First-principles data

compound, space group, system, theory, result
ordered Hf0.5Zr0.5O2, Cmmm, substitutional chromium on the hafnium site, HSE, "nearest-neighbour Cr–O distance, charge state -1 2.04 Å; displacement of Cr from the lattice site in charge state -1 0.00 Å; nearest-neighbour Cr–O distance, charge state -2 2.11 Å; displacement of Cr from the lattice site in charge state -2 0.00 Å"
MgO, Fm-3m, Cr on Mg's site, r²SCAN, "nearest-neighbour Cr–O distance, charge state 0 2.09 Å; displacement of Cr from the lattice site in charge state 0 0.00 Å"